Simulation summary

| crystal | symmetry | method | states at the Fermi level [per eV per atom] |
|---|---|---|---|
| Mg2Ni2Sn | Immm | r2SCAN meta-GGA | 0.42 |
| CuTi4C2S | P-6m2, hexagonal | r2SCAN meta-GGA | 0.46 |
| Sn2MnTl3Te6 | C2/m, monoclinic | r2SCAN+rVV10 | 0.51 |
| Ba2GeIr3O12 | R-3m, rhombohedral | r2SCAN meta-GGA | 0.093 |
| Pb4Cs3F12 | Im-3m, cubic | r2SCAN meta-GGA | 0.15 |
| SnPd3Sr | Imma, orthorhombic | r2SCAN meta-GGA | 0.44 |
| In2Pd2SrBa | P-3m1, trigonal | r2SCAN meta-GGA | 0.60 |
| Pd9Sc2Ca | R-3m, rhombohedral | r2SCAN meta-GGA | 0.76 |
| Sn3NiY3Ge2 | P-62m, hexagonal | r2SCAN meta-GGA | 0.55 |
| CoVTi | Cmcm, orthorhombic | r2SCAN meta-GGA | 0.72 |
| Ru3CaB2 | P6/mmm, hexagonal | r2SCAN meta-GGA | 0.66 |
| Au4MnHf | C2/m, monoclinic | r2SCAN meta-GGA | 0.32 |
| Ru3CrTi4 | P4/mmm, tetragonal | r2SCAN meta-GGA | 0.51 |
| Na3PaHf2S6 | C2/m | r2SCAN meta-GGA | 0.34 |
| Sc3N2 | R-3m, rhombohedral | r2SCAN meta-GGA | 0.51 |
| Sr2SnBiN | P4/mmm | r2SCAN+rVV10 | 0.24 |
| CrAs2 (chromium diarsenide) | C2/m, monoclinic | r2SCAN meta-GGA | 0.34 |
| AgRh2La4 | Cc, monoclinic | r2SCAN meta-GGA | 0.83 |
| ZrTiCSe | P63mc | r2SCAN meta-GGA | 0.23 |
| GaMnIr2 | P4/mmm, tetragonal | r2SCAN meta-GGA | 0.43 |
| Ni7Ti | Fm-3m, cubic | r2SCAN meta-GGA | 1.06 |
| Pt4La2GeSb3 | P-4m2, tetragonal | r2SCAN meta-GGA | 0.42 |
| Pd2YLa | Amm2, orthorhombic | r2SCAN meta-GGA | 0.62 |
| Y2Cu2Zn15 | R-3m | r2SCAN meta-GGA | 0.35 |
| Pt2MoGeSi2 | Pmc2_1, orthorhombic | r2SCAN meta-GGA | 0.20 |
| Cu4NaAs2 | R-3m, rhombohedral | r2SCAN meta-GGA | 0.28 |
| CeNbGe3 | P63/mmc | r2SCAN meta-GGA | 0.47 |
| Pt2Pd8Cr | C2/m, monoclinic | r2SCAN meta-GGA | 1.40 |
| InCu2Pd3 | Cmmm, orthorhombic | r2SCAN meta-GGA | 0.26 |
| SnPd3Sb2 | P2_1/m, monoclinic | r2SCAN meta-GGA | 0.44 |
| TaVNi | Imma | r2SCAN meta-GGA | 1.10 |
| GaPtMg2La | I4mm, tetragonal | r2SCAN meta-GGA | 0.62 |